Computed values

Compound  Symmetry  System  Method  Result
La4N2Se3  C2/c, monoclinic  Ge_N, dopant: Ge, 12.5%  HSE06  calculated ε(lowest unoccupied) − ε(highest occupied) 0.948 eV; net spin magnetisation per cell 1 μB; maximum local spin moment 0.361 μB
LuSc2CuO6  P-1, triclinic  -  MACE-MPA-0+D3(BJ) (machine-learned potential)  modulus of rigidity (Hill average) 67.01 GPa; modulus of elasticity (Hill average) 177.6 GPa; highest zone-center phonon frequency of the computed cell 644.4 cm-1; energy relative to the composition-weighted average of Lu3CuO6 and Sc3CuO6 in their P-1 forms 11.37 meV atom⁻¹; ν_VRH 0.325; speed of sound (longitudinal, polycrystalline) 6.444 km/s
Ga2Al3BAs6  Cm  -  HSE06  calculated bandgap energy 1.3 eV
AgSn5Sb4(100)  I4/mmm, tetragonal  9.0 Å thick layer  HSE06  workfunction 4.5 eV